Calculated properties

[HISS] 4H-silicon carbide, F at an interstitial site next to a Si-on-C antisite, quasi-cubic (k) C site, total magnetic moment 1 μB for q = +2 and 0 μB for q = +1, metastable configuration for q = +2 (remark: one charge is never the lowest (negative U)): mass-weighted atomic displacement between the relaxed +2 and +1 charge states = 4.66 amu^½ Å, max. atomic displacement, +2/+1 = 0.99 angstrom